Computed values

r2SCAN, quasi-harmonic to first order run on TiSiAs (space group P4/nmm) finished: thermal expansion along c at 300 K by r2SCAN = 8.5 10⁻⁶/K